DFT results

formula; symmetry; case; experiment; method; result
lammerite-β (copper(II) arsenate); P21/c, no. 14; -; -; r2SCAN+U; "G 44 GPa; Young modulus 115 GPa"
AcBi3S6(100) surface; P21/m, no. 11; -; -; r2SCAN+rVV10; surface energy 0.5 J/m^2
magnesium metaborate (MgB2O4); Pbcn, no. 60; -; -; r2SCAN+rVV10; net magnetization 0.0 μ_B/atom
CaTi2O4; Cmcm; -; -; PBEsol; net magnetization 0.0 μ_B/atom
ordered Hf0.75Zr0.25N; P63/mmc, no. 194; -; -; r2SCAN; formation energy per atom -1.9 eV/atom
MgMnTe2(112) surface; P-4m2, no. 115; -; -; r2SCAN; surface energy 0.4 J/m^2
kusachiite (copper bismuth oxide); -; -; density 8.56 g/cm³; r2SCAN; "ρ 8.58 g cm⁻³; formation energy with respect to competing phases -25 meV per atom; cohesion energy 3.99 eV/atom"
KMgBi; P4/nmm, no. 129; start: r²SCAN, carriers: electrons; -; G₀W₀@r2SCAN, with spin-orbit coupling where it matters, at 300 K; n-type DOS effective mass m_d* at the G₀W₀ level 0.08 m_0